According to DFT (r2SCAN), the (110) surface of CsRbAu2 (Amm2) (12.1 Å film) has an ionization energy of 2.95 eV.